crystal; space group; case; method; remark; smallest eigenvalue of the on-site force-constant matrix of Mg [eV/Å²]; on-site force constant of Mg along the intermediate principal axis [eV/Å²]; largest eigenvalue of the on-site force-constant matrix of Mg [eV/Å²]
cubic boron nitride; F-43m, #216; point defect Mg_{i}, electrically neutral; HSE06; from a small supercell, whose images affect the defect strongly; 30.0; 30.7; 62.9
3C-carborundum; -; point defect Mg_{C}, charge-neutral defect, Mg relaxed from the lattice site to an interstitial-like position next to a vacancy; r²SCAN; -; 14.5; 21.8; 21.8